Calculations on Ta replacing Ru at the I_1 fault, (0001) plane, in ruthenium metal (P6_3/mmc, No. 194) with DFT-r2SCAN (remark: this method missed its lab check) yield a change in the fault energy per 1% of sites (estimated for a dilute random solution) of -8.8 mJ/m².
With transition-state theory on rev-vdW-DF2//r2SCAN+rVV10, we obtain for the reaction Ru(dmbd)(CO)3 → RuC9H10O3(NH2)* (in which the surface's Si-N bond parts, with what it took from the surface in brackets; Ru(dmbd)(CO)3 = tricarbonyl(2,3-dimethylbutadiene)ruthenium) at a full inhibitor layer of acetylacetone (enol) (bound by Hacac + NH2* → C5H7O2* + NH3; 3.4 per nm²) on amorphous Si3N4 with 4.3 NH2 and 4.3 NH per nm² (1.16 nm² cell, gas at 10 Pa) (remark: not checked against measurements; from a constrained structure, not a true saddle; its edge-sharing tetrahedra may be unusually reactive; one patch of a glass that a learned potential made; other bonds change too; the final products' energy is unknown; the slab has a lower form; with estimated vibrations) a log10 of the net rate per site in s⁻¹, ignoring competing reactions (150 °C) of -47.5, a log10 of the net rate per site in s⁻¹, ignoring competing reactions (250 °C) of -39.0 and a log10 of the net rate per site in s⁻¹, ignoring competing reactions (350 °C) of -33.3.
Calculations on the 180° DW on (11-20) in wurtzite-type Al0.417Ga0.583N (armchair-type inversion domain boundary, one disorder realization with 240 sites) with r2SCAN+rVV10 yield a lattice constant a (of a single domain) of 3.145 Å and a lattice constant c (of a single domain) of 5.099 Å.
Calculations on an isolated neutral Mo–Ru atom pair (in the lowest electronic state located) with scalar-relativistic r2SCAN yield a highest occupied orbital energy (0.3 Å apart) of -4.88 eV, a highest occupied orbital energy (0.35 Å apart) of -3.56 eV, a highest occupied orbital energy (0.4 Å apart) of -2.57 eV, a highest occupied orbital energy (0.45 Å apart) of -3.75 eV, a highest occupied orbital energy (0.5 Å apart) of -4.60 eV and a highest occupied orbital energy (0.6 Å apart) of -3.83 eV.
With r2SCAN+rVV10, we obtain for one Sb atom on free-standing monolayer 1H-WSe2 with O in place of one Se of the upper face (where it lands from above, in a periodic sheet of 81 atoms) a highest filled level relative to the vacuum (on the atom's side) of -5.38 eV and a lowest empty level relative to the vacuum (on the atom's side) of -3.74 eV.
Calculations on the gas-phase dissociative ionization e⁻ + ScCl3(SMe2) → ScCl2(SMe2)⁺ + Cl + 2 e⁻ with PBE0-D3(BJ)//ωB97X-D3(BJ) (remark: not checked against measurements) yield a thermochemical threshold energy at 0 K of 11.26 eV.
Calculations on the gas-phase dissociative electron attachment e⁻ + SiMe3(OCH2CF3) → SiMe2(OCH2CF3)⁻ + CH3 with r2SCAN-D4//ωB97X-D3(BJ) (remark: not checked against measurements) yield a thermochemical threshold energy at 0 K of 2.49 eV.
With harmonic transition-state theory on optB88-vdW//rev-vdW-DF2, we obtain for the reaction TiCpCl2* + AlH(CH3)2Cl* → Ti(CH3)CpCl2* + AlH(CH3)Cl* on Al-terminated Al3Ti(110) (remark: the same calculation in rev-vdW-DF2 missed its lab check on barriers; a much lower path may exist) a log10 of the forward rate constant in s⁻¹ (200 °C, per site at unit coverages) of -6.7, a log10 of the forward rate constant in s⁻¹ (300 °C, per site at unit coverages) of -3.2, a log10 of the forward rate constant in s⁻¹ (400 °C, per site at unit coverages) of -0.8 and a log10 of the backward rate constant in s⁻¹ (300 °C, per site at unit coverages) of 1.5.
With scalar-relativistic PBE0, we obtain for an isolated neutral Se–Zr atom pair (most stable electronic state found, E = 0 for the dissociated atoms) (remark: not checked against measurements) an interaction energy (2.2 Å apart) of -4.988 eV.
With CCSD(T)//ωB97X-D3(BJ), we obtain for the gas-phase reaction MoOF4 + Si(OCH3)(OSiH3)3 → MoO(CH3O)F3 + SiF(OSiH3)3 (second reactant: a molecular model of a methoxy group; surface modeled: silica) (remark: not checked against measurements) a reaction enthalpy at 298 K of -47.3 kJ/mol.
With PBEsol on r2SCAN geometries, we obtain for vacancy-mediated migration of platinum in nickel monoaluminide (Pm-3m, No. 221) (substitutional on the Al site, paired with an Al vacancy, chemical potentials limited by the elemental phases or spontaneous vacancy formation, competing compounds neglected) (remark: the same calculation in r2SCAN missed its lab check; an upper bound; diffusion in real samples may be far faster) an activation energy of diffusion with equilibrium vacancies (Ni-rich) of 2.84 eV and an activation energy of diffusion with equilibrium vacancies (Al-rich) of 3.95 eV.
Calculations on SiMe2Cl2 adsorbed on bare Ge(100), with buckled dimers (p(2×2)) (molecular adsorbate, areal density 0.78 nm⁻²) with r2SCAN+rVV10 (remark: at best metastable, as a reacted form is lower in r2SCAN+rVV10) yield a shortest bond from adsorbate Cl to surface Ge of 2.81 Å and a largest change in Si-Cl bond length on adsorption of 0.047 Å.